HSE06-D3(BJ)//r2SCAN+rVV10 predicts that Mo(C6H6)2 adsorbed on a full inhibitor layer of (dimethylamino)trimethylsilane (bound by SiMe3(NMe2) + H* → SiC3H9* + C2H7N; 2.8 per nm²) on amorphous SiO2 with 4.1 OH/nm² (1.45 nm² of surface per supercell) (remark: not checked against measurements; a structure isn't fully relaxed; one patch of a glass that a learned potential made; the slab has a lower form) has a molecular adsorption energy (negative if bound) of -0.65 eV. HSE06 on r2SCAN+rVV10 geometries gives a 3-layer stack of InSe in AbbA CaaC AbbA stacking (stacking notation starts at the bottom, capitals mark anions) (remark: not checked against measurements) a calculated band gap of 1.6 eV. rev-vdW-DF2 predicts that CH3C(O)NCH(a) → CH3C(O)NC(a) + H(a) on the Cu(111) facet (remark: not checked against measurements) has a reaction energy (each species adsorbed separately) of 0.05 eV. DD-PBE0 gives (N2)_i in a-InZnO (In:Zn = 1:1) (Fermi level at the CBM, referenced to gas-phase N2) (remark: a learned potential made the glass; not checked against measurements; without dispersion) a standard deviation over sites beside voids of the formation energy (charge 0) of 0.56 eV. r2SCAN+rVV10//rev-vdW-DF2 gives the reaction CHC* + O* → C2* + OH* on Mo(321) (remark: not checked against measurements) a reaction energy (each species adsorbed separately) of 0.55 eV. HSE06-D3//r2SCAN+rVV10 gives O3 on unpassivated MgO(100) (molecularly adsorbed at 0.71 per nm²) (remark: the gap nearly closes, so it's sensitive to the cell and method) an adsorption energy (negative if bound) of -0.42 eV. B3LYP-D4/C-PCM predicts that the third transition state in the aqueous oxidation of the Si-Si bond of SiF3-SiH3 (a cluster model of silicon) by HO2⁻ (3 further explicit waters, etchant at 1 mol/L, multistep oxidation; at this point: Si-O forms and 3 H transfers) has a Si-Si distance (bond to the leaving group) of 2.402 Å, a magnitude of the imaginary frequency of 630 cm-1, a Si-O distance (forming bond) of 1.884 Å and an angle between the forming bond and the bond to the leaving group of 86 degrees. DFT (r2SCAN) predicts that S at the coincidence interface of Ir(111) with Al-terminated α-Al2O3(0001) (substituting on the most open Ir site, one solute atom per 0.77 nm², matched at 3:1 surface cells, rotated by 30°, Al2O3 strained by -1.1% and -1.1%) (remark: not checked against measurements; an idealized interface, with no sites tried inside the Al2O3; the cell's two interfaces act on each other across the thin layer) has a segregation energy from a substitutional site in bulk Ir (negative if bound) of -1.48 eV. ωB97M-V//r2SCAN+rVV10 predicts that the reaction AlCl3(g) → AlCl2* + Cl* (dissociative adsorption) at two neighbouring atoms of a step's edge (bare C and bare C) on otherwise H-terminated 4H-SiC(0001) with bilayer steps (slab model with a 2.62 nm² lateral cell) (remark: r2SCAN+rVV10 missed its lab check on barriers; a higher saddle may lie on the way; a spin crossing wasn't calculated; the saddle covers only a later part of the step) has an activation barrier (from the start of the path) of 0.21 eV, a transition-state energy (relative to the separated reactants) of -2.11 eV and a reverse barrier of 0.07 eV. DFT (r2SCAN) predicts that an unsupported nanowire of diameter 0.47 nm with its axis along [111], made of Au (Fm-3m) (periodic cell containing 7 atoms) has a density of states at the Fermi level of 1.02 states/(eV atom). DFT (r2SCAN) gives polar orthorhombic (Pca21) ZrO2 with Sc on 6.25% of the cation sites and compensating vacancies on 1.56% of the O sites (stress-free, one quasi-random Zr30Sc2O63 cell, single domain, axis 1 the long one and 3 along the polarization as counted from fluorite) (remark: not checked against measurements) an elastic constant C11 of 343 GPa, an elastic constant C22 of 378 GPa, an elastic constant C33 of 381 GPa, an elastic constant C23 of 126 GPa, an elastic constant C13 of 103 GPa and an elastic constant C12 of 134 GPa. DD-PBE0 predicts that interstitial fluorine in amorphous InGaZnO4 quenched at 270 K/ps (fluoride site at q = -1, bond lengths F–Ga 1.98 Å and F–In 2.18 Å, E_F at the CBM, referenced to ½F2) (remark: a learned potential made the glass; not checked against measurements; one site in one model) has a formation energy (charge -1) of -3.78 eV.